DFT results

formula  symmetry  functional  result
Sc3Ni2Zn3  P-62m  r²SCAN  logarithmic mean energy of the phonons that couple in r2SCAN 14.7 meV; London penetration depth without defects in r2SCAN 66 nm; coherence length without defects in r2SCAN 135 nm; spread of the superconducting gap over the Fermi surface in r2SCAN 96 %; product of λ and the phonons' mean square energy in r2SCAN 192 meV²
Ni6SiAs  Cmcm, no. 63  r²SCAN  logarithmic mean energy of the phonons that couple in r2SCAN 13.4 meV; product of λ and the phonons' mean square energy in r2SCAN 96 meV²
rocksalt HfN  -  r²SCAN  logarithmic mean energy of the phonons that couple in r2SCAN 22.3 meV; London penetration depth without defects in r2SCAN 30 nm; coherence length without defects in r2SCAN 57 nm; spread of the superconducting gap over the Fermi surface in r2SCAN 51 %; product of λ and the phonons' mean square energy in r2SCAN 1197 meV²
rocksalt SnAs  Fm-3m, no. 225  r²SCAN  logarithmic mean energy of the phonons that couple in r2SCAN 13.6 meV; London penetration depth without defects in r2SCAN 28 nm; coherence length without defects in r2SCAN 833 nm; spread of the superconducting gap over the Fermi surface in r2SCAN 27 %; product of λ and the phonons' mean square energy in r2SCAN 115 meV²